gaseous SiCl(OEt), name: chloro(ethoxo)silicon | G0W0@ωB97X-D3(BJ)//ωB97X-D3(BJ) | binding energy of occupied level 7 (counted from the highest, with levels of like energy grouped) 16.7 eV | binding energy of occupied level 8 (counted from the highest, with levels of like energy grouped) 17.9 eV
gaseous Ru(cod)(CO)2, name: dicarbonyl(1,5-cyclooctadiene)ruthenium | G0W0@ωB97X-D3(BJ)//ωB97X-D3(BJ) (remark: not checked against measurements) | binding energy of occupied level 7 (counted from the highest, with levels of like energy grouped) 11.4 eV | binding energy of occupied level 8 (counted from the highest, with levels of like energy grouped) 11.8 eV | binding energy of occupied level 9 (counted from the highest, with levels of like energy grouped) 12.3 eV | binding energy of occupied level 10 (counted from the highest, with levels of like energy grouped) 12.9 eV | binding energy of occupied level 11 (counted from the highest, with levels of like energy grouped) 14.0 eV | binding energy of occupied level 12 (counted from the highest, with levels of like energy grouped) 14.5 eV
gaseous GeMe3(StBu), name: (tert-butanethiolato)trimethylgermane | G0W0@ωB97X-D3(BJ)//ωB97X-D3(BJ) | binding energy of occupied level 7 (counted from the highest, with levels of like energy grouped) 13.2 eV | binding energy of occupied level 8 (counted from the highest, with levels of like energy grouped) 13.8 eV | binding energy of occupied level 9 (counted from the highest, with levels of like energy grouped) 14.2 eV | binding energy of occupied level 10 (counted from the highest, with levels of like energy grouped) 14.4 eV | binding energy of occupied level 11 (counted from the highest, with levels of like energy grouped) 15.2 eV | binding energy of occupied level 12 (counted from the highest, with levels of like energy grouped) 15.2 eV
gaseous SiMe2(OSiH3), name: dimethyl(siloxo)silicon | G0W0@ωB97X-D3(BJ)//ωB97X-D3(BJ) (remark: not checked against measurements) | binding energy of occupied level 7 (counted from the highest, with levels of like energy grouped) 13.3 eV | binding energy of occupied level 8 (counted from the highest, with levels of like energy grouped) 13.6 eV | binding energy of occupied level 9 (counted from the highest, with levels of like energy grouped) 13.8 eV | binding energy of occupied level 10 (counted from the highest, with levels of like energy grouped) 14.1 eV | binding energy of occupied level 11 (counted from the highest, with levels of like energy grouped) 14.5 eV | binding energy of occupied level 12 (counted from the highest, with levels of like energy grouped) 14.7 eV
gaseous PtF5, name: platinum pentafluoride | G0W0@ωB97X-D3(BJ)//ωB97X-D3(BJ) (remark: not checked against measurements) | binding energy of occupied level 7 (counted from the highest, with levels of like energy grouped) 15.9 eV | binding energy of occupied level 8 (counted from the highest, with levels of like energy grouped) 16.4 eV | binding energy of occupied level 9 (counted from the highest, with levels of like energy grouped) 16.7 eV | binding energy of occupied level 10 (counted from the highest, with levels of like energy grouped) 18.1 eV | binding energy of occupied level 11 (counted from the highest, with levels of like energy grouped) 18.2 eV | binding energy of occupied level 12 (counted from the highest, with levels of like energy grouped) 19.0 eV
gaseous PCl2(SMe), name: dichloro(methanethiolato)phosphine | G0W0@ωB97X-D3(BJ)//ωB97X-D3(BJ) | binding energy of occupied level 7 (counted from the highest, with levels of like energy grouped) 14.7 eV | binding energy of occupied level 8 (counted from the highest, with levels of like energy grouped) 15.7 eV | binding energy of occupied level 9 (counted from the highest, with levels of like energy grouped) 18.6 eV
gaseous Ru(NH3), name: ammineruthenium | G0W0@ωB97X-D3(BJ)//ωB97X-D3(BJ) (remark: not checked against measurements; a ground state's spin is unsure) | binding energy of occupied level 7 (counted from the highest, with levels of like energy grouped) 17.8 eV | binding energy of occupied level 8 (counted from the highest, with levels of like energy grouped) 29.0 eV
gaseous W(C2Me2)(CO)4, name: (2-butyne)tetracarbonyltungsten | G0W0@ωB97X-D3(BJ)//ωB97X-D3(BJ) (remark: not checked against measurements) | binding energy of occupied level 7 (counted from the highest, with levels of like energy grouped) 14.4 eV | binding energy of occupied level 8 (counted from the highest, with levels of like energy grouped) 14.6 eV | binding energy of occupied level 9 (counted from the highest, with levels of like energy grouped) 14.7 eV | binding energy of occupied level 10 (counted from the highest, with levels of like energy grouped) 15.0 eV | binding energy of occupied level 11 (counted from the highest, with levels of like energy grouped) 15.0 eV | binding energy of occupied level 12 (counted from the highest, with levels of like energy grouped) 15.1 eV
gaseous NbO2Cl, name: chlorodioxoniobium | G0W0@ωB97X-D3(BJ)//ωB97X-D3(BJ) (remark: not checked against measurements) | binding energy of occupied level 7 (counted from the highest, with levels of like energy grouped) 13.6 eV | binding energy of occupied level 8 (counted from the highest, with levels of like energy grouped) 13.8 eV | binding energy of occupied level 9 (counted from the highest, with levels of like energy grouped) 14.2 eV | binding energy of occupied level 10 (counted from the highest, with levels of like energy grouped) 24.6 eV | binding energy of occupied level 11 (counted from the highest, with levels of like energy grouped) 27.7 eV
gaseous Zr(OMe)4(NCMe), name: (acetonitrile)tetramethoxozirconium | G0W0@ωB97X-D3(BJ)//ωB97X-D3(BJ) (remark: not checked against measurements) | binding energy of occupied level 7 (counted from the highest, with levels of like energy grouped) 14.3 eV | binding energy of occupied level 8 (counted from the highest, with levels of like energy grouped) 14.5 eV | binding energy of occupied level 9 (counted from the highest, with levels of like energy grouped) 14.6 eV | binding energy of occupied level 10 (counted from the highest, with levels of like energy grouped) 14.8 eV | binding energy of occupied level 11 (counted from the highest, with levels of like energy grouped) 14.8 eV | binding energy of occupied level 12 (counted from the highest, with levels of like energy grouped) 15.5 eV
gaseous POCl2, name: dichlorooxophosphorus | G0W0@ωB97X-D3(BJ)//ωB97X-D3(BJ) (remark: not checked against measurements) | binding energy of occupied level 7 (counted from the highest, with levels of like energy grouped) 13.5 eV | binding energy of occupied level 8 (counted from the highest, with levels of like energy grouped) 13.8 eV | binding energy of occupied level 9 (counted from the highest, with levels of like energy grouped) 14.6 eV | binding energy of occupied level 10 (counted from the highest, with levels of like energy grouped) 15.1 eV | binding energy of occupied level 11 (counted from the highest, with levels of like energy grouped) 15.2 eV | binding energy of occupied level 12 (counted from the highest, with levels of like energy grouped) 15.6 eV
gaseous RhCp(CO)(SMe2), name: carbonyl(cyclopentadienyl)(dimethyl sulfide)rhodium | G0W0@ωB97X-D3(BJ)//ωB97X-D3(BJ) (remark: not checked against measurements) | binding energy of occupied level 7 (counted from the highest, with levels of like energy grouped) 10.6 eV | binding energy of occupied level 8 (counted from the highest, with levels of like energy grouped) 12.3 eV | binding energy of occupied level 9 (counted from the highest, with levels of like energy grouped) 12.9 eV | binding energy of occupied level 10 (counted from the highest, with levels of like energy grouped) 13.3 eV | binding energy of occupied level 11 (counted from the highest, with levels of like energy grouped) 13.8 eV | binding energy of occupied level 12 (counted from the highest, with levels of like energy grouped) 14.5 eV